Simulation summary

According to PET-OMat-S (machine-learned potential), monoclinic cobalt platinum iridium silicide (CoPtIr<sub>2</sub>Si<sub>4</sub>) [Pm, monoclinic] has an atomic volume of 14 Å^3/atom.
At the DFT (PBE) level, rhombohedral magnesium zinc oxide (MgZnO<sub>2</sub>) [R3m, rhombohedral] shows an atomic volume of 12 Å^3/atom.